According to r2SCAN meta-GGA, BiPd₆Sc₁₂ [Im3̄] has a Bi 6p PDOS per atom integrated over occupied states of 4.1 and an occupied Bi 6p band centre relative to EF of -3.55 eV. According to r2SCAN+rVV10, BaSiAs₂ [I4̄2d] has a Pugh's ductility index (B/G) of 1.88, a longitudinal wave velocity of 4.23 km/s, a sound velocity vT (shear mode) of 2.36 km/s, a mean acoustic wave velocity of 2.63 km/s, a Debye temperature of 262 K and a minimum lattice thermal conductivity κ_min of 0.56 W m⁻¹ K⁻¹. According to r2SCAN+U+rVV10, MnTl₂Cl₂F₂ [I4/mmm] has an absolute local spin moment on Mn including SOC of 4.29 μB. At the HSE06 hybrid DFT level, MnK₂P₂O₇ [P2₁/c] shows a calculated band gap of 5.78 eV. According to r2SCAN meta-GGA, IrRhMo₂ [Pmm2] has a CIELAB lightness L* of 82, a CIELAB a* (+ red, − green) of -1, a CIE 1976 b* coordinate of -3 and a metric chroma C*ab of 3. At the r2SCAN+U+rVV10 level, Os₂CuF₁₂ [P1̄] shows an average Cu Bader charge of 1.49 e, an average Os Bader charge of 2.76 e and an average F Bader charge of -0.58 e. At the r2SCAN+rVV10 level, Cs3InAs2 [Ibam] shows an effective electron mass in the a direction of 0.20 mₑ, a me*[001] of 0.23 mₑ and a me* along b of 0.24 mₑ. At the r2SCAN+rVV10 level, La₆Sb₂PSe₃ [C2/m] shows a La 5d PDOS per atom integrated over occupied states of 2.0, a La 4f PDOS per atom integrated over occupied states of 0.2, an occupied La 4f band centre relative to EF of -2.20 eV, a Sb 5s PDOS per atom integrated over occupied states of 1.4, an occupied Sb 5s band centre relative to EF of -9.19 eV and a Sb 5p PDOS per atom integrated over occupied states of 3.7. At the r2SCAN+rVV10 level, C₁₆H₁₆N₂ [P2₁/c] shows a cell volume per atom of 9.3 Å³ per atom. At the r2SCAN+U level, FeAs2O7 [C2] shows a magnetic moment of 0.40 μB per atom. According to r2SCAN meta-GGA, IrTaLa [P4/nmm] has a Fermi-level density of states g(EF) in the presence of SOC of 0.72 per eV per atom and a cohesive energy Ec including the spin-orbit interaction of 6.52 eV per atom. According to r2SCAN meta-GGA, CuPt₆Pd [Fm3̄m] has a CIELAB lightness L* of 90, a CIELAB a* (+ red, − green) of 0.00, a CIE 1976 b* coordinate of 4 and a metric chroma C*ab of 4. According to r2SCAN meta-GGA, K3Ag4F12 [Im-3] has an average K Bader charge of 0.91 e, an average Ag Bader charge of 1.33 e and an average F Bader charge of -0.67 e. According to r2SCAN meta-GGA, In₄Ni₃ [C2/m] has an unscreened Drude plasma frequency ħω_p of 5.48 eV, a lowest principal unscreened plasma frequency of 4.74 eV, an energy of the lowest-lying plasmon of 12.46 eV, a plasmonic FOM (−Re ε/Im ε) at 633 nm of 0.31, an opaque-surface solar absorptance α_sol of 36 % and a visible transmittance T_vis at a film thickness of 10 nm of 30 %. According to r2SCAN meta-GGA, Ni₄Mn [I4/m] has an unscreened Drude plasma frequency ħω_p of 5.58 eV, a lowest principal unscreened plasma frequency of 5.53 eV, an energy of the lowest-lying plasmon of 11.58 eV, a plasmonic FOM (−Re ε/Im ε) at 633 nm of 0.43, an opaque-surface solar absorptance α_sol of 33 % and a visible transmittance T_vis at a film thickness of 10 nm of 20 %. According to r2SCAN meta-GGA, PdGeRuO6 [P42nm] has a minimum germanium–oxygen bond distance d_min of 1.89 Å, a minimum ruthenium–oxygen bond distance d_min of 1.95 Å and a minimum palladium–oxygen bond distance d_min of 1.99 Å.